{"compound": "CuInMnSe3", "space_group": "Cm", "system": "at 300 kelvin", "method": "r2SCAN+rVV10", "κL along a in a single 100 nm grain [W m-1 K-1]": 2.2, "intragranular κ_lat along the b axis (grain size 100 nm) [W m-1 K-1]": 2.9, "c-axis lattice thermal conductivity of a single 100 nm grain [W m-1 K-1]": 2.0}
{"compound": "ordered Sr0.5Ca0.5P", "space_group": "P-62m", "system": "negative charge carriers (e⁻)", "method": "r2SCAN with spin–orbit coupling", "remark": "The undoped crystal's own electrons and holes change the coefficient by 10 μV/K or more up to 10¹⁹ per cm³ at 900 K, and the second set's often at heavier doping and lower temperature too. Those values hang on the gap, and on giving electrons and holes the same relaxation time. r2SCAN usually makes a gap too narrow. HSE06 gives these bands a gap of 1.11 eV", "Seebeck coefficient (1e+18 cm⁻³ doping, 300 K) [μV K⁻¹]": -491, "Seebeck coefficient (1e+19 cm⁻³ doping, 300 K) [μV K⁻¹]": -302, "Seebeck coefficient (1e+20 cm⁻³ doping, 300 K) [μV K⁻¹]": -176, "Seebeck coefficient (1e+21 cm⁻³ doping, 300 K) [μV K⁻¹]": -65}
{"compound": "BiNbO4", "space_group": "C2/c", "system": "at 300 K", "method": "r²SCAN", "median mean free path of heat-carrying phonons [nm]": 1.2, "median group speed of heat-conducting phonon modes [km s⁻¹]": 2.2, "median relaxation time of heat-carrying phonons [ps]": 0.75}
{"compound": "CdHg4Se4Te", "space_group": "I-4m2", "method": "r2SCAN+rVV10", "remark": "may be too low, without LO-TO splitting", "largest phonon frequency in the Brillouin zone [cm⁻¹]": 186}
{"compound": "Ag3S3Y", "space_group": "R-3", "method": "r²SCAN", "average phonon frequency of the Ag atoms [cm⁻¹]": 66, "average phonon frequency of the Y atoms [cm⁻¹]": 132, "average phonon frequency of the S atoms [cm⁻¹]": 217}
{"compound": "Cr2Te2BrCl", "space_group": "Pmm2", "system": "at 300 K", "method": "r2SCAN+rVV10", "phonon frequency below which 50% of the heat is carried for a grain size of 100 nm [cm⁻¹]": 64, "phonon frequency below which 90% of the heat is carried for a grain size of 100 nm [cm⁻¹]": 113}
{"compound": "SrCuCrS3", "space_group": "Cmcm", "system": "at 300 K", "method": "r²SCAN", "κ-weighted median phonon group velocity for transport along the most conductive direction [km s⁻¹]": 2.3, "median phonon scattering time for heat-carrying modes in the direction of best heat conduction [ps]": 5.7}
{"compound": "Ca3Ni3O8Pd", "space_group": "R-3m", "system": "at 600 kelvin", "method": "r2SCAN+U", "phonon thermal conductivity (κph) [W m-1 K-1]": 4.6, "κ_lat without phonon-isotope scattering [W m-1 K-1]": 4.6, "κ_lat (grain size 100 nm) [W m-1 K-1]": 3.5, "lattice thermal diffusivity (D_lat) [mm²/s]": 1.4, "CV per unit volume [MJ/(m³ K)]": 3.34, "heat-capacity-weighted anharmonic phonon linewidth as a percentage of frequency": 3.9}